With DFT-r2SCAN, we obtain for O vacancy near the amorphous HfO2/amorphous In2O3 interface (at a depth of 0.5 Å in amorphous In2O3 from interface 2, with 1 Hf and 2 In nearest neighbors) (remark: one site in one model; one charge is only metastable; a nearby site is lower; a lower state of another sort isn't counted; not converged with the cell's size; a lower structure may be missing; the same calculation in HSE06 missed its lab check) a (+2/+1) charge transition level above the VBM of amorphous In2O3 of 2.50 eV.